Simulation summary

- ordered Hg0.25Zn0.75S (space group Pmn2_1): r²SCAN nearest neighbours (Zn–S) 2.33 Å, nearest neighbours (Hg–S) 2.55 Å
- calcium ferrite-type MgAl2O4 (space group Pnma): r²SCAN rms displacement at 298 K (O, a) 0.065 Å, rms displacement at 298 K (O, b) 0.059 Å, rms displacement at 298 K (O, c) 0.061 Å